Calculated properties

compound & space group & theory & volume [Å³/atom] \\
\hline
BeZn$_{4}$Se$_{3}$Te$_{2}$ & Imm2, no. 44 & GGA-PBEsol & 23.4 \\